DFT results

RPBE//rev-vdW-DF2 run on the reaction CH3CH2I* → CH3CHI* + H* on Ru(0001) precovered with 1.3 hfac per nm², 1.59 nm² cell, hfac: hexafluoroacetylacetonate (remark: only an estimate, as no saddle converged; the clean surface's cell may differ in width; the clean surface's value is doubtful; further bonds break past the saddle) finished: TS energy shift, covered minus clean surface, gas-referenced = 0.42 eV